First-principles data

Q: What does transition-state theory on r2SCAN-D4//PBE0-D3(BJ) give for the gas-phase reaction MoOCl3 + NH3 → MoOCl2(NH2) + HCl (remark: not checked against measurements; the saddle lies below the separated products; the barrier from the reactants' complex may be much higher)?
A: The log10 of the rate per molecule in s⁻¹ under 100 Pa of the co-reactant (200 °C) is -1.8, the log10 of the rate per molecule in s⁻¹ under 100 Pa of the co-reactant (300 °C) is -1.0 and the log10 of the rate per molecule in s⁻¹ under 100 Pa of the co-reactant (400 °C) is -0.4.

Q: What does transition-state theory on PBE0-D3(BJ) give for the gas-phase reaction Ni(dmap)2 + HF → NiF(dmap) + Hdmap (dmap: 1-dimethylamino-2-propoxo) (remark: not checked against measurements; the saddle lies below the separated products; a ground state's spin is unsure; the reactants first form a complex; the products need a change of spin; the barrier from the reactants' complex may be much higher)?
A: The log10 of the rate per molecule in s⁻¹ under 100 Pa of the co-reactant (200 °C) is 6.5, the log10 of the rate per molecule in s⁻¹ under 100 Pa of the co-reactant (300 °C) is 5.8 and the log10 of the rate per molecule in s⁻¹ under 100 Pa of the co-reactant (400 °C) is 5.4.

Q: What does r2SCAN+rVV10 give for Br₂ on fluorinated alpha-Al₂O₃(0001) with 15.3 bridge-bonded F per nm² (not dissociated, surface concentration 0.73E14 cm-2) (remark: not checked against measurements)?
A: The adsorption energy (negative if bound) is -0.21 eV.

Task: estimate the HSE06 + transition-state theory with a kT/h prefactor result for an O vacancy near the interface of amorphous SiO2 on amorphous InGaZnO4 (model 2) (0.5 Å into the amorphous SiO2 from interface 2, total charge +1, reaction: H in the O vacancy → the vacancy + H on a nearby anion) (remark: one path at one site in one model; the products have a lower arrangement; the end differs between HSE06 and r2SCAN; not checked against measurements).
Answer: log10 of the zero-point-corrected reverse rate per second (at 125 °C) 3.3 and log10 of the zero-point-corrected reverse rate per second (at 400 °C) 7.5

Q: What does HSE06-D3(BJ)//r2SCAN+rVV10 with a ωB97M-V cluster correction give for the etch step (*O)3Zr(OH) + HF(g) + H2O(g) → (*O)3ZrF + H2O(g) + H2O(g) (HF replacing OH, with H2O as the proton's relay; Zr in place of the reacting Si atom) on α-cristobalite SiO₂(101) surface with 4.9 single silanols/nm² (A_cell = 1.63 nm²) (remark: r2SCAN+rVV10 missed its lab check on barriers; a barrierless path may exist; a higher saddle may lie on the way; the saddle covers only a later part of the step; the saddle may be that of another motion)?
A: The activation barrier (from the start of the path) is 0.58 eV, the transition-state energy (relative to the separated reactants) is -1.54 eV and the overall barrier (largest rise from any state to a later one, desorption included) is 1.59 eV.

Task: estimate the ωB97M-V//PBE0-D3(BJ) result for gaseous Sn(acnac)2 (acnac: 4-methylamino-3-penten-2-onato).
Answer: ground-state spin multiplicity 1

Task: estimate the r2SCAN+rVV10//rev-vdW-DF2 result for the dissociation of adsorbed MoOI into adsorbed MoI and O on Mo(111) (remark: the same calculation in rev-vdW-DF2 missed its lab check).
Answer: activation barrier from the adsorbed reactant 0.99 eV

Q: What does r2SCAN+rVV10//rev-vdW-DF2 give for Ru(dmbd)(CO)3 adsorbed on Ru(10-11) (dmbd: 2,3-dimethylbutadiene) (remark: the same calculation in rev-vdW-DF2 missed its lab check on binding energies; some starts fell apart, so it may be short-lived)?
A: The harmonic free energy of adsorption at 10 Pa (200 °C) is -3.66 eV, the harmonic free energy of adsorption at 10 Pa (300 °C) is -3.32 eV and the harmonic free energy of adsorption at 10 Pa (400 °C) is -2.99 eV.

Q: What does r2SCAN-D4//ωB97X-D3(BJ) give for gaseous CH2Ph (name: benzyl radical) (remark: this method's mean absolute error is over its lab check's limit)?
A: The adiabatic electron affinity is 0.79 eV.

Task: estimate the r2SCAN+rVV10 result for an unsupported (101) nanosheet comprising 6 cationic layers of t-HfO₂ (P42/nmc) (indexed on a 3.6 × 3.6 × 5.2 Å cell, 1×2 cell, bare, doped with 1 Si for Hf per 89 Å² cell, dopants in the second cation layer) (remark: not checked against measurements).
Answer: solution energy (taking up α-cristobalite and giving off monoclinic HfO2) 0.533 eV per Si and change on doping in the vacuum-level step (face near the dopants minus far face) -0.01 eV

Task: estimate the HSE06 result for the Zn(Si) defect in diamond cubic Si (charge 0, spin 1, about C3v symmetry, nucleus: Zn with 4 Si at 2.34 to 2.45 Å, part of the defect and with the most spin) (remark: the ground state is unsure; sensitive to the k-mesh; rough, as it's sensitive to the k-mesh).
Answer: quadrupole coupling eQVzz/h of ⁶⁷Zn -31.6 MHz and field-gradient asymmetry η 0.00

Task: estimate the r2SCAN result for titanium-doped HfO₂ in the polar Pca2_1 phase, Ti on 9.38% of cation sites (zero external stress, one Hf₂₉Ti₃O₆₄ SQS supercell, one domain, index 1 for the long axis and 3 for the polar axis, pointing along P relative to fluorite) (remark: not checked against measurements).
Answer: piezoelectric constant e33 -2.06 C/m², piezoelectric constant e31 -3.71 C/m², piezoelectric constant e32 -2.34 C/m², piezoelectric constant e15 -0.62 C/m² and piezoelectric constant e24 0.51 C/m²